DFT-r2SCAN gives Hf4CoSi in P4/mcc a ΔEf of -0.4 eV per atom.
DFT-r2SCAN predicts that Al2K8O7 in P21/c, No. 14 has a bulk elastic modulus of 43 GPa.
DFT-HSE06 gives GePS in Pnma, No. 62 a computed minimum direct energy gap of 1.80 eV.
DFT-r2SCAN predicts that Ca3GeTe4 in R-3m, No. 166 has a ΔEf of -1.4 eV per atom.
r2SCAN+D4 predicts that B2OS2 in P-3m1 has a ΔEf of -1.1 eV per atom.
DFT-HSE06 predicts that LaZnGa2AlP4O in R3m has a total magnetic moment per atom of 0.0 Bohr magnetons per atom.
DFT-r2SCAN predicts that MnCs3H5 in I4/mcm, No. 140 has a cell volume per atom of 24 Å^3/atom.
DFT-r2SCAN predicts that ZrCaO2 in P63/mmc, No. 194 has a fraction of the positive contribution to thermal expansion canceled by modes with negative Grüneisen parameters at 300 K (r2SCAN) of 0.00 % and a direction-averaged CLTE at 300 K (full QHA with r2SCAN) of 8.9 10⁻⁶/K.
DFT-r2SCAN predicts that ScSbO4 in P21212 has an electronic dielectric permittivity εel (r2SCAN meta-GGA) of 4.28.
DFT-r2SCAN predicts that the (310) surface of Co7Ni8Ga in Cmmm has a surface energy γ of 2.3 J/m2.
DFT-HSE06 gives GaMgSiAs3 in Cc, No. 9 a computed band gap Eg of 2.0 eV.
DFT-r2SCAN gives AlYBa2O5 in P21/c, No. 14 (temperature: 300) a c-axis lattice thermal conductivity at 300 K from the Boltzmann transport equation with r2SCAN of 1.67 W/m-K.
r2SCAN+rVV10 with the gap of HSE06, with independent particles gives zinc-blende InSb in F-43m a film k at 193 nm of 2.24 and a real part of the film's complex refractive index at 193 nm of 0.82.
DFT-r2SCAN gives a (110) slab of Cu3Au-type SnPd3 a surface energy γ of 1.5 J/m2.
r2SCAN+rVV10 predicts that PbCaSe2 in P4/mmm, No. 123 has a density ρ of 6.10 g/cm³, a ΔE vs. competing phases of 16 meV atom⁻¹ and an E_coh of 4.17 eV per atom.
r2SCAN+rVV10 predicts that ordered Mg0.5Cd2.5As2 in Pmmn, No. 59 has a cell volume per atom of 25 Å^3/atom.
DFT-r2SCAN predicts that a (100) slab of Nb3Ge in P42/n, No. 86 has a surface energy γ of 2.3 J/m2.
DFT-r2SCAN gives ScTa3C4 in Pm-3m a mean interband contribution to Im ε between 800 and 2500 nm of 10.3, a volume-normalized absorption cross-section of a small spherical particle in water, averaged over λ = 700–1350 nm of 10.8 μm² per μm³ and a volume-normalized absorption cross-section of a small spherical particle in water, averaged over λ = 400–700 nm of 16.6 μm² per μm³.
r2SCAN+rVV10 gives AlPO4 in P21, No. 4 a ΔEf of -2.9 eV per atom. Measurements on AlPO4 (phase not stated) find a formation enthalpy of -1733.8 kJ/mol, or -2.9949 eV/atom (single crystal, 298 K).
DFT-r2SCAN predicts that a (10-10) slab of Zr2CN in P63/mmc, No. 194 has a surface energy γ of 2.0 J/m2.
r2SCAN+U gives Ca8Cr3IrV4O24 in P-1 a maximum on-site magnetic moment of 2.31 Bohr magnetons, a saturation magnetization of 0.00 T and an E(lowest non-FM order) − E(FM) of -19.7 meV per magnetic atom.
DFT-r2SCAN gives Y4Si12O5 in P-3m1, No. 164 a computed band gap Eg of 0.9 eV.
r2SCAN+rVV10 with independent particles and HSE06's gap gives Ti2PtBa6O11 in Immm, No. 71 an Abbe number of 19.7, a spread of the absorption onset energy E_onset between polarisations of 0.21 eV, a high-frequency dielectric constant ε∞ in the independent-particle approximation of 4.67, a theoretical maximum solar cell efficiency for a film 500 nm thick of 0.8 % and an abs. coeff. (589 nm) of 0.00 per μm.
r2SCANh gives orthorhombic MoBi2O6 a computed band gap Eg of 3.2 eV. In the lab, it shows a band gap of 2.7 eV (approximate value).